Calculated properties

We ran rev-vdW-DF2//r2SCAN+rVV10 on the reaction O-H* + Mo(NMe2)4 → O-Mo(NMe2)3* + HNMe2 (Mo(NMe2)4 = tetrakis(dimethylamido)molybdenum) on methylated amorphous SiO2 (a model of SiOCH), with 2.8 Si-CH3 and 1.4 OH per nm² (1.45 nm² cell) (remark: not checked against measurements; its electronic state is in doubt; one patch of a glass that a learned potential made; the slab may have a lower form) and found that its ΔE<sub>rxn</sub> (separated reactants → adsorbed products) is -1.10 eV and its energy of desorption of the volatile product is 0.42 eV.

When the reaction CH3Br* → CH3* + Br* on Si-terminated C49-TiSi2(021) (axes a < c < b) is calculated with RPBE//rev-vdW-DF2 (remark: not checked against measurements), the reaction energy at infinite separation of the adsorbed species is -1.96 eV.

We ran r2SCAN+rVV10 on the reaction O-H* + HfCp2Me2 → O-Hf(C5H5)2Me* + CH4 (HfCp2Me2 = bis(cyclopentadienyl)dimethylhafnium) at a full inhibitor layer of acetylacetone (enol) (bound by Hacac + OH* → C5H7O2* + H2O; 3.3 per nm²), less one molecule per cell, on amorphous HfO<sub>2</sub> with 6.7 OH/nm² (1.19 nm² cell) (remark: not checked against measurements; one patch of a glass that a learned potential made; the separated products may be too high) and found that its reaction energy from the separated reactants to the separated products is -0.25 eV.

We ran optB88-vdW//r2SCAN+rVV10 on the reaction Hf(MeCp)2Me(OMe) → Hf(MeCp)2(OMe)* + Me* (Hf(MeCp)2Me(OMe) = methoxo(methyl)bis(methylcyclopentadienyl)hafnium) on clean amorphous Al<sub>2</sub>O<sub>3</sub> (1.11 nm² cell) (remark: not checked against measurements; one patch of a glass that a learned potential made) and found that its ΔE<sub>rxn</sub> (separated reactants → adsorbed products) is -2.94 eV.

We ran rev-vdW-DF2 on scission of surface-bound CH<sub>3</sub>C into surface-bound CH<sub>3</sub> and a carbon adatom on the Al termination of Al<sub>3</sub>Ta(110) (remark: not checked against measurements) and found that its reaction energy at infinite separation of the adsorbed species is 0.87 eV.

We ran RPBE//rev-vdW-DF2 on the reaction BH3* → BH2* + H* on Cu(111) (remark: not checked against measurements) and found that its reaction energy at infinite separation of the adsorbed species is 0.41 eV.

We ran r2SCAN+rVV10 on the reaction Ti-O + HF → Ti-F + H-O of one molecule with one Ti-O bond in vitreous TiO<sub>2</sub> (at one 2.17 Å bond picked as typical, with the attacked Ti bonded to 6 O, and the leaving O to 3 Ti at angles of 102° and 112° to the bond) (remark: this method missed its lab check on reaction energies; a learned potential made the glass; other bonds change too; the search is unsure in glasses with a metal; the molecule splits at another bond first; the attacked bond doesn't fully break) and found that its energy change on reaction, starting from the free gas and the gas-free glass (negative when favoured) is 0.02 eV.

When cyclo[C(CH<sub>2</sub>CH<sub>3</sub>)CH<sub>2</sub>CH<sub>2</sub>CH<sub>2</sub>CH<sub>2</sub>CH<sub>2</sub>]* → cyclo[C(CH<sub>2</sub>CH<sub>3</sub>)CH<sub>2</sub>CH<sub>2</sub>CH<sub>2</sub>CH<sub>2</sub>CH]* + H* on Ru(10-15) is calculated with r2SCAN+rVV10//rev-vdW-DF2 (remark: not checked against measurements), the reaction energy at infinite separation of the adsorbed species is -0.85 eV.

We ran optB88-vdW//rev-vdW-DF2 on the elementary step *Al(CH<sub>3</sub>CH(CH<sub>2</sub>)CH<sub>3</sub>) + *H → *Al + *CH<sub>3</sub>CH(CH<sub>3</sub>)CH<sub>3</sub> on the Al/Rh termination of RhAl(110) (remark: this method puts whole depositions too far uphill) and found that its reaction energy at infinite separation of the adsorbed species is 0.39 eV.

When the reaction butanal → C4H8O* (in which the surface's Si-N bond parts) on amorphous Si<sub>3</sub>N<sub>4</sub> surface with 4.3 NH<sub>2</sub> nm⁻² and 4.3 NH nm⁻² (1.16 nm² cell) is calculated with optB88-vdW//r2SCAN+rVV10 (remark: not checked against measurements; its edge-sharing tetrahedra may be unusually reactive; one patch of a glass that a learned potential made; the slab has a lower form), the ΔE<sub>rxn</sub> (separated reactants → adsorbed products) is -1.55 eV.

We ran RPBE//rev-vdW-DF2 on the decomposition of surface-bound SiBr<sub>2</sub>CH<sub>3</sub> to surface-bound CH<sub>3</sub> and SiBr<sub>2</sub> on silicon-terminated tetragonal WSi<sub>2</sub>(112) (remark: not checked against measurements) and found that its reaction energy at infinite separation of the adsorbed species is -0.09 eV.

When the reaction MoCl2* + H* → MoCl* + HCl* on Si-terminated hexagonal MoSi2(10-11) is calculated with RPBE//rev-vdW-DF2 (remark: this method puts whole depositions too far uphill; a bond is so stretched that an adsorbate may be little more than its pieces), the reaction energy at infinite separation of the adsorbed species is 0.88 eV.

When the reaction Ru(dmbd)(CO)2* → Ru(dmbd)(CO)* + CO* on Al-terminated RuAl(100) (dmbd: 2,3-dimethylbutadiene) is calculated with RPBE//rev-vdW-DF2 (remark: this method puts whole depositions too far uphill), the reaction energy at infinite separation of the adsorbed species is -0.34 eV.

We ran rev-vdW-DF2 on the reaction W(CH3)Cl4* + H* → WCl4* + CH4* on W(110) (remark: this method puts whole depositions too far uphill) and found that its reaction energy at infinite separation of the adsorbed species is 0.27 eV.

When the reaction SiMe2(NMe2)2 → C6H17N2Si* + H* (by C-H scission; SiMe2(NMe2)2 = bis(dimethylamino)dimethylsilane) on bare Mo(110) surface (1.12 nm² cell) is calculated with RPBE//r2SCAN+rVV10 (remark: not checked against measurements), the ΔE<sub>r</sub> for forming the adsorbed products from the non-interacting reactants, with the surface annealed is 0.00 eV.

We ran RPBE//rev-vdW-DF2 on the surface reaction CH<sub>3</sub>CHCH* → CH<sub>2</sub>CHCH* + H* on the Si-terminated PtSi(011) surface (axes b < a < c) (remark: not checked against measurements) and found that its reaction energy at infinite separation of the adsorbed species is -0.51 eV.

When the reaction Ir(Me-amd)* → Ir* + Me-amd* on Ir(111) (Me-amd: N,N'-dimethylacetamidinate) is calculated with optB88-vdW//rev-vdW-DF2 (remark: this method puts whole depositions too far uphill), the reaction energy at infinite separation of the adsorbed species is 0.27 eV.

When the reaction Ta(CH2)(CH3)2Cl2* → Ta(CH3)2Cl2* + CH2* on N-terminated ε-TaN(10-11) is calculated with r2SCAN+rVV10//rev-vdW-DF2 (remark: this method puts whole depositions too far uphill), the reaction energy at infinite separation of the adsorbed species is -0.49 eV.

When CHNH* → CNH* + H* on Si-terminated TiSi(210) (b < c < a) is calculated with rev-vdW-DF2 (remark: not checked against measurements), the reaction energy at infinite separation of the adsorbed species is 0.37 eV.

We ran RPBE//rev-vdW-DF2 on the reaction Sc(CH3CH(CH2)CH3)Cp2* → ScCp2* + CH3CH(CH2)CH3* on Al/Sc-terminated Al3Sc(111) (remark: this method puts whole depositions too far uphill; a pose with a barely broken bond is lower) and found that its reaction energy at infinite separation of the adsorbed species is -0.58 eV.

When the reaction Ti(N(CH3)2)(NH2)(Cp)* → Ti(NH2)(Cp)* + N(CH3)2* on N/Ti-terminated TiN(100) is calculated with RPBE//rev-vdW-DF2 (remark: this method puts whole depositions too far uphill), the reaction energy at infinite separation of the adsorbed species is 0.60 eV.

We ran rev-vdW-DF2 on SiCl<sub>3</sub>I* → SiCl<sub>3</sub>* + I* on Ru/Si-terminated RuSi(110) with the CsCl structure (remark: not checked against measurements) and found that its reaction energy at infinite separation of the adsorbed species is -1.75 eV.

When the etch step (*Si)2(*SiH)SiF + H2O2(g) → (*Si)2SiF(OH) + *SiH(OH) (H2O2 breaking the Si-Si dimer bond) on (2×1) Si(100) with H on every dimer atom, one each (1.18 nm² cell) is calculated with RPBE//r2SCAN+rVV10 (remark: not checked against measurements; other bonds change too), the product energy with respect to the separated reactants is -4.09 eV.

When the reaction MoH(Cp)* → Mo(Cp)* + H* on Si-terminated Mo3Si(110) is calculated with rev-vdW-DF2 (remark: this method puts whole depositions too far uphill), the reaction energy at infinite separation of the adsorbed species is 0.12 eV.